Relaxed structures from a DFT study of interstitial O near the interface of amorphous Al2O3 on bixbyite In2O3(001)

They can include metastable forms and reference structures, such as a clean host or a free molecule. Learned potentials proposed many of the starting structures, and made any amorphous part.

A periodic cell (Al88In96O277, charge -2), relaxed in HSE06:
461
Lattice="10.1571 10.1571 0 -10.1571 10.1571 0 0 0 26.5713" pbc="T T T"
O -0.512 3.216 0.03
O -3.488 4.232 0.018
O 4.431 12.372 0.02
O -8.582 11.233 0.052
O 2.013 4.494 0.198
O 3.93 9.103 0.234
O 1.294 11.483 0.237
O -3.744 13.964 0.343
O 1.947 14.708 0.328
O -6.304 9.369 0.418
In 7.34 7.926 0.919
In 0.152 4.955 1.02
In -7.53 7.721 0.993
In 2.598 7.741 1.024
In 5.255 10.694 0.996
In -2.249 2.751 1.132
In -2.516 7.732 1.149
In 0.03 15.152 1.051
In 2.699 2.774 1.21
In -4.829 5.43 1.22
In 0.197 9.968 1.157
In -2.266 12.799 1.201
In 2.727 12.866 1.154
In 0.175 19.996 1.152
In -4.906 10.631 1.333
In -4.759 15.484 1.381
O -0.833 1.277 2.154
O 1.181 6.426 2.167
O -3.823 9.043 2.164
O 6.217 9.177 2.192
O -0.931 11.434 2.217
O 4.207 14.21 2.244
O 1.133 16.57 2.18
O -6.178 6.767 2.346
O -5.989 14.133 2.29
O 3.988 6.721 2.377
O 1.677 9.158 2.427
O -1.376 4.174 2.493
O -3.381 6.324 2.522
O -1.082 8.687 2.495
O -8.476 9.132 2.457
O 3.681 11.415 2.506
O -1.413 14.312 2.517
O -3.356 16.577 2.491
O -1.158 18.852 2.506
O -6.534 11.462 2.591
O 6.515 11.918 2.57
O 1.384 3.627 2.675
O -3.706 11.814 2.692
O 1.401 13.731 2.693
In 2.646 5.219 3.337
In 7.773 10.31 3.311
In 2.623 15.354 3.294
In -2.357 10.264 3.393
In 5.508 7.783 3.65
In 0.407 17.921 3.646
In -0.182 2.684 3.679
In -4.662 7.72 3.665
In 0.459 7.754 3.668
In 4.926 12.794 3.68
In -0.166 12.863 3.715
In -5.27 12.795 3.797
In -2.377 5.211 4.048
In -7.532 10.293 4.013
In 2.678 10.311 3.975
In -2.379 15.42 4.041
O -1.068 6.804 4.817
O -6.159 8.713 4.765
O 3.989 8.713 4.769
O 1.344 11.838 4.85
O -3.73 13.844 4.822
O 6.428 13.822 4.82
O -1.071 16.964 4.838
O 1.33 1.707 4.86
O 3.639 4.125 4.949
O 1.712 6.343 4.895
O -3.392 9.167 4.886
O 6.773 9.199 4.885
O -1.42 11.427 4.92
O 8.723 11.432 4.89
O 3.65 14.274 4.905
O 1.709 16.502 4.88
O -3.846 6.424 5.241
O 6.304 6.439 5.23
O -8.928 9.105 5.234
O 1.248 9.104 5.213
O -0.96 4.033 5.273
O -6.086 11.476 5.32
O 4.105 11.49 5.261
O -0.972 14.201 5.279
In 0.126 0.501 6.221
In -2.397 2.691 6.219
In 2.668 2.7 6.247
In 0.147 5.578 6.224
In -7.503 7.76 6.198
In -2.42 7.764 6.217
In 2.665 7.773 6.211
In 7.733 7.789 6.211
In -4.946 9.951 6.216
In 5.219 9.968 6.201
In 0.153 10.648 6.227
In -2.391 12.86 6.228
In 2.692 12.855 6.205
In 5.203 15.032 6.211
In -4.947 15.058 6.234
In 0.151 15.745 6.222
O 1.256 4.05 7.234
O -6.067 6.429 7.191
O 4.091 6.436 7.211
O -0.986 9.116 7.175
O -3.829 11.516 7.186
O 6.326 11.517 7.194
O 1.268 14.205 7.2
O -0.991 19.283 7.19
O -6.531 9.189 7.55
O 3.636 9.202 7.546
O -3.366 4.124 7.559
O -1.429 6.362 7.565
O 1.331 6.811 7.649
O -3.758 8.749 7.636
O 6.399 8.755 7.641
O -8.459 11.439 7.605
O 1.716 11.443 7.584
O -3.374 14.282 7.563
O -1.438 16.529 7.566
O -1.054 1.734 7.658
O -1.048 11.886 7.657
O -6.144 13.825 7.695
O 4.02 13.817 7.676
O 1.327 16.971 7.656
In 2.675 5.247 8.439
In -2.409 10.328 8.39
In 7.742 10.329 8.401
In 2.682 15.4 8.417
In -5.308 7.785 8.739
In -0.21 7.788 8.75
In 4.853 7.798 8.749
In 0.497 12.869 8.746
In 0.488 2.705 8.774
In -4.591 12.864 8.771
In 5.573 12.868 8.767
In -0.217 17.95 8.754
In -2.388 5.244 9.088
In -7.485 10.325 9.104
In 2.677 10.327 9.097
In -2.4 15.414 9.088
O -3.746 6.826 9.831
O 6.401 6.828 9.845
O -1.035 3.68 9.886
O 1.326 8.762 9.867
O -1.438 9.219 9.92
O 8.717 9.224 9.937
O -3.368 11.45 9.935
O 6.792 11.455 9.943
O -6.144 11.894 9.94
O 4.016 11.896 9.926
O -1.044 13.839 9.861
O 1.319 18.926 9.891
O 1.708 4.14 10.005
O 3.624 6.391 9.975
O 1.706 14.299 9.969
O 3.63 16.548 9.958
O -3.785 4.075 10.304
O -0.957 6.442 10.335
O -6.076 9.159 10.311
O 4.085 9.161 10.314
O 1.252 11.536 10.341
O -3.796 14.23 10.306
O -0.976 16.607 10.332
O 1.254 1.375 10.37
In -2.371 2.727 11.277
In 0.151 4.901 11.321
In -4.905 5.621 11.27
In 5.241 5.615 11.283
In -7.476 7.833 11.292
In -2.436 7.799 11.258
In 2.68 7.829 11.299
In 7.717 7.808 11.271
In 0.119 10.011 11.273
In -4.962 10.693 11.311
In 5.192 10.704 11.313
In -2.373 12.881 11.263
In 2.677 12.861 11.323
In 0.138 15.058 11.28
In 0.115 20.165 11.297
In 2.682 2.698 11.353
O -3.871 9.146 12.214
O 6.285 9.158 12.221
O -6.021 14.207 12.192
O 4.133 14.217 12.153
O 1.234 16.607 12.337
O -0.982 1.384 12.375
O 1.239 6.436 12.409
O -0.979 11.546 12.358
O -1.386 4.129 12.649
O -3.348 6.376 12.601
O -1.075 8.786 12.603
O 1.691 9.219 12.591
O -3.731 11.97 12.622
O 6.418 11.991 12.618
O -1.413 14.3 12.621
O -3.368 16.546 12.604
O -1.067 18.945 12.63
O -6.124 6.889 12.673
O 4.022 6.877 12.695
O -8.474 9.206 12.657
O 1.352 13.843 12.716
O 1.379 3.666 12.779
O -6.531 11.47 12.847
O 3.615 11.499 12.826
In 2.755 5.28 13.441
In -2.474 10.299 13.402
In 7.666 10.304 13.421
In 2.733 15.446 13.368
In 0.372 7.806 13.781
In -5.221 12.88 13.843
In 4.919 12.921 13.832
In 0.395 17.925 13.779
In -0.15 2.724 13.914
In -4.631 7.751 13.917
In 5.505 7.761 13.928
In -0.171 12.936 13.886
In -2.29 15.487 14.139
In -2.264 5.32 14.152
In 2.525 10.274 14.244
In -7.587 10.223 14.284
O 3.905 4.25 14.845
O -3.156 8.963 14.848
O 3.805 14.41 14.794
O -1.236 17.157 14.844
O -1.217 6.978 14.881
O 6.978 8.961 14.864
O 4.157 9.103 14.941
O -5.979 9.052 14.983
O 1.069 1.412 15.085
O -3.419 3.599 15.069
O 1.064 11.702 15.065
O -3.426 13.718 15.069
O -4.034 6.153 15.245
O 0.997 9.119 15.247
O -1.489 11.302 15.177
O 8.682 11.284 15.189
O -4.362 11.402 15.21
O 5.813 11.443 15.161
O 2.162 16.463 15.233
O 6.115 6.143 15.254
O 2.257 6.271 15.345
O -0.812 14.362 15.31
O -0.783 4.137 15.351
O 1.111 19.064 15.425
Al -2.91 12.155 15.787
Al 7.267 12.183 15.767
Al -2.15 8.083 15.928
Al 8.008 8.079 15.924
Al 4.774 10.349 16.031
Al -0.044 10.392 16.037
Al -0.004 0.177 16.09
Al -5.375 10.29 16.094
O 3.341 11.36 16.232
Al -4.134 14.87 16.232
Al -4.1 4.752 16.258
Al 3.155 4.874 16.338
O -6.818 11.296 16.265
Al 3.064 15.105 16.269
O 1.663 3.856 16.437
O 1.599 14.071 16.427
Al 0.089 4.706 16.749
Al 1.905 12.282 16.69
Al 0.042 14.946 16.714
Al 1.683 17.461 16.654
Al 1.943 2.077 16.764
Al 1.818 7.088 16.857
O -1.004 9.063 16.888
O -1.016 19.218 16.896
O 4.647 14.265 17.102
O 0.205 6.423 17.238
O -5.475 14.199 17.183
O 0.117 16.674 17.182
O -3.086 7.609 17.334
O 7.066 7.613 17.339
O -2.647 4.881 17.382
O -2.698 15.019 17.368
O 0.651 1.067 17.538
O 5.654 9.976 17.488
O 0.623 11.255 17.497
O 7.322 12.254 17.528
O -4.571 9.897 17.585
O -2.832 12.203 17.554
O 2.863 16.289 17.625
O 3.088 6.092 17.706
O 1.498 8.497 17.912
O 1.457 18.649 18.005
Al -0.272 8.165 18.302
O -0.401 14.103 18.303
Al -0.309 18.256 18.323
Al -2.125 3.471 18.423
O -0.35 3.91 18.36
Al -2.555 6.33 18.378
O 2.447 12.938 18.444
Al -2.164 13.632 18.408
Al -2.682 16.449 18.39
O 2.474 2.792 18.514
Al 5.893 8.429 18.452
Al 4.171 13.35 18.53
Al -4.292 8.296 18.569
Al -3.625 10.962 18.721
Al 6.527 11.022 18.695
Al -5.967 13.389 18.665
O 4.205 8.209 18.89
O -6.005 7.992 18.962
O 5.956 6.471 19.221
Al 0.759 10.896 19.238
Al -7.559 8.685 19.333
Al 2.601 8.744 19.271
Al -9.388 10.817 19.276
O 4.995 11.961 19.338
Al 1.099 13.757 19.327
Al 3.874 6.43 19.392
O -3.936 6.595 19.372
O -1.245 6.985 19.405
O -5.121 11.959 19.408
Al 3.361 16.366 19.39
O -1.349 17.08 19.4
Al 1.123 3.532 19.46
O 6.847 9.427 19.545
O -3.298 9.392 19.579
O -0.376 9.534 19.57
O 4.287 14.711 19.634
O -0.412 19.65 19.57
O -3.222 3.926 19.692
O -7.685 10.384 19.744
O 2.433 10.429 19.721
O -3.257 14.043 19.701
O 4.233 4.583 19.8
O -2.414 11.578 20.043
O 7.723 11.62 19.992
O 2.217 7.223 20.055
O 0.304 12.37 20.144
O 0.3 2.13 20.176
O 1.905 15.015 20.244
O 2.1 17.454 20.272
O 1.824 4.667 20.6
Al -4.232 5.318 20.568
Al 8.269 9.839 20.626
Al -1.877 9.834 20.656
Al -4.231 15.47 20.671
Al -6.199 11.104 20.79
Al 3.928 11.147 20.799
Al -3.655 12.699 20.913
Al 6.521 12.748 20.888
O -5.86 6.273 21.177
O 4.497 6.491 21.232
Al -1.643 6.803 21.206
Al -1.542 16.925 21.227
Al 1.536 6.259 21.357
Al 3.69 14.357 21.396
Al 3.642 4.102 21.533
O -7.058 12.509 21.503
Al -0.834 2.251 21.61
Al -0.843 12.418 21.571
O 3.103 12.599 21.566
O -2.8 15.824 21.649
Al 1.706 16.309 21.644
O -2.88 5.699 21.701
O 7.959 8.361 21.727
O -4.578 11.344 21.744
O 5.56 11.414 21.685
O 5.456 14.108 21.746
O -2.241 8.388 21.797
O -6.395 9.474 21.776
O 3.664 9.568 21.786
O -4.686 14.068 21.816
O -0.163 6.111 21.895
O -0.853 10.684 21.998
O 9.23 10.676 21.968
O -0.066 16.245 21.974
O -2.358 2.969 22.071
O -2.364 13.082 22.086
Al -6.13 7.706 22.202
Al 3.968 7.801 22.338
O 0.229 3.346 22.539
O 0.189 13.517 22.53
O 2.344 7.129 22.649
O 2.531 14.82 22.675
O 2.431 17.502 22.846
Al 1.885 2.715 22.934
Al 1.867 13.038 22.913
O -8.66 11.036 22.959
Al -3.222 4.266 23.073
O 2.826 4.316 23.075
Al -3.2 14.31 23.105
Al -7.201 10.106 23.228
O 1.616 11.151 23.205
Al -0.213 4.926 23.326
Al 7.053 8.42 23.297
Al -0.04 0.058 23.446
Al -3.164 8.266 23.377
Al 3.086 10.227 23.362
Al 5.934 11.39 23.404
Al -0.153 15.105 23.404
O -4.9 7.76 23.481
O 5.307 8.064 23.54
Al 0.077 10.258 23.452
Al -4.398 11.291 23.489
O 7.202 10.168 23.724
O 0.228 8.593 23.951
O -3.206 9.993 23.999
O -4.01 15.575 24.046
O 0.154 18.705 23.967
O -1.724 4.679 24.122
O -4.005 5.454 24.148
O -6.017 11.035 24.144
O 6.138 12.978 24.085
O -1.715 14.864 24.118
O 4.532 10.719 24.217
O -3.906 12.812 24.214
O 2.979 8.829 24.338
O 0.888 5.73 24.439
Al 1.825 7.433 24.411
O -2.156 17.613 24.403
O -2.137 7.377 24.472
O 0.898 16.016 24.543
Al 1.771 17.824 24.546
O 1.651 2.927 24.699
O -7.607 9.293 24.68
O 1.651 13.372 24.674
O -0.687 0.988 24.822
O -0.672 11.25 24.776
Al -5.29 6.375 24.915
Al 2.411 4.64 24.991
Al 4.824 5.82 25.049
O 3.216 6.44 25.147
Al 4.64 9.076 25.151
Al 2.382 15.067 25.239
Al -2.63 16.055 25.15
Al -2.649 5.739 25.32
Al -0.61 7.777 25.398
Al -2.196 10.501 25.399
O 4.186 14.776 25.391
O 3.156 16.929 25.42
Al -0.656 17.956 25.441
O 4.215 4.222 25.47
Al 7.731 10.337 25.466
Al 0.415 2.124 25.638
Al 0.424 12.471 25.642
Al 5.406 13.466 25.612
Al -4.764 13.105 25.742
Al -6.946 10.528 25.817
O 6.285 9.21 25.908
O 1.046 7.857 26.167
O 5.991 6.462 26.28
O -4.125 6.798 26.308
O -1.413 9.171 26.343
O 0.943 18.137 26.316
O 8.777 9.184 26.389
O 7.027 11.576 26.441
O -3.236 11.288 26.532
O -5.938 11.96 26.524
O -0.691 13.481 26.521
O -1.415 16.553 26.503
O -1.314 6.352 26.563
